Computed values

* HfCo15Ga16 (Fm-3m, No. 225), (111) face: r²SCAN surface energy 1.82 J/m^2
* CuBe4O5 (P42/mmc, No. 131), (100) face: r2SCAN+U (remark: may be polar) surface energy 1.60 J/m^2
* CdSnO3 (R3c), (10-14) surface: r²SCAN (remark: may be polar) surface energy 1.49 J/m^2
* NaSr5Mn6O18 (P63, No. 173), (10-11) face: r²SCAN surface energy 1.12 J/m^2
* CsRbAl6O4N4 (C222, No. 21), (010) face: r2SCAN+rVV10 surface energy 0.30 J/m^2
* NbAs (I41md, No. 109), (107) face: r2SCAN+rVV10 surface energy 2.32 J/m^2
* HfW3C4 (R3m), (01-15) surface: r²SCAN surface energy 2.88 J/m^2
* Na2NbSi4O11 (I4/m), (100) surface: r²SCAN surface energy 0.90 J/m^2
* YBiO2Cl2 (Pmm2, No. 25), (102) face: r²SCAN surface energy 0.28 J/m^2
* CaZnO2 (Pnma, No. 62), (001) face: r²SCAN surface energy 1.37 J/m^2
* Hf3Ge7TcSiF32 (Pm, No. 6), (100) face: r2SCAN+rVV10 (remark: may be polar) surface energy 0.32 J/m^2
* Y3BiO3 (C2/m), (31-2) surface: r²SCAN surface energy 0.74 J/m^2
* C3F4 (Pbcn, No. 60), (100) face: r2SCAN+rVV10 surface energy 0.12 J/m^2
* Zr2Fe3Ni (Pmma), (201) surface: r²SCAN surface energy 2.33 J/m^2
* CdIn2Zr2S8 (Imm2, No. 44), (001) face: r2SCAN+rVV10 surface energy 0.42 J/m^2
* NaSi2N3 (Cmc21, No. 36), (110) face: r²SCAN surface energy 1.56 J/m^2
* In5Bi3O (I4/mcm), (101) surface: r2SCAN+rVV10 (remark: perhaps lowered by a distortion) surface energy 0.48 J/m^2
* Zn2InAsSe2 (Imm2, No. 44), (132) face: r2SCAN+rVV10 surface energy 0.60 J/m^2
* Ni2GeSi (P21/m), (10-1) surface, no spin: r²SCAN surface energy 1.66 J/m^2
* TaNi4Be (P4/nmm), (001) surface, no spin: r²SCAN surface energy 2.68 J/m^2
* Mg15BeSnSi15As24P8 (P1, No. 1), (12-2) face: r²SCAN surface energy 0.77 J/m^2
* Tl2CS3 (C2/c, No. 15), (31-2) face: r2SCAN+rVV10 surface energy 0.28 J/m^2
* Na2BeSiSe4 (C2, No. 5), (100) face: r²SCAN surface energy 0.33 J/m^2
* Tl2LaSb4O12Cl (R-3, No. 148), (0001) face: r2SCAN+rVV10 surface energy 0.25 J/m^2